First-principles data

formula, system, theory, bond distance of the new Ti-S bond in the product state [angstrom]
"hydroxylated TiO2 (anatase) (001), 4.7 terminal OH/nm^2", "reaction OH* + EtSH → SEt* + H2O (surface group's replacement), 1.28 nm² slab cell", r²SCAN+rVV10, 2.33